Calculated properties

Compound; Symmetry; Case; Functional; Surface energy [J/m²]
ordered Cd0.75Zn0.25Te; I-42m; (102) slab; r²SCAN+rVV10; 0.4
Sc6Te2Zn; P-62m; (11-21) slab; DFT-r2SCAN; 1.1